DFT-PBEsol predicts that MgTaN₂(101) surface (I4₁/amd) (7.7 Å thick layer) has an E_surf of 2.41 J m-2.